| Compound | Symmetry | System | Method | Remark | Surface energy [J/m2] |
|---|---|---|---|---|---|
| (101)-oriented tetragonal KNi2Se2 surface | I4/mmm | 3.7 Å film | LDA | doubtful: it includes the strain energy of another functional's geometry | 0.64 |
| (10-10)-oriented hexagonal Hf2ZrTa3N6 surface | P-62m | 13.7 Å film | PET-OMat-S (machine-learned potential) | - | 2.13 |
| YScO3 | R3c | (11-20) surface, 11.1 Å film | PBEsol | - | 1.32 |
| D03 Fe3Ga | Fm-3m | (110) surface, 6.0 Å film | r2SCAN | doubtful: it includes the strain energy of another functional's geometry | 1.85 |